O-site N dopant in a-InGaZnO₄, charge -1, as a nitride ion, with N bonded to Ga at 1.86 Å, Zn at 1.98 Å, In at 2.13 Å, In at 2.25 Å by r2SCAN (remark: a learned potential made the glass) -> highest harmonic wavenumber of the defect's atoms, with the host held 707 cm-1, Bader charge of that N -1.56 e